First-principles data

SrMgGe (space group F-43m, no. 216) by LDA (remark: doubtful) => electron effective mass 0.47 m0
In$_5$YN$_6$ (space group P31m, no. 157) by LDA => electron effective mass 0.09 m0
CdMnTi$_2$O$_6$ (space group R-3, no. 148), ordered R-3 structure with 100% unlike-atom pairs by r2SCAN => max. atomic spin moment m$_s$ 4.486 Bohr magnetons
PbSnAs2 (space group P-6m2), on the lattice of PbSnSb2 by WC => Fermi-surface average of v$_F$ 5.676 10⁵ m/s